* CuBa2O2F2 [I4/mmm, #139], point defect V_F[0], supercell of 35 atoms: r²SCAN mean radial displacement of the defect's first coordination shell (positive outward) 0.070 Å, maximum host-atom displacement 0.128 Å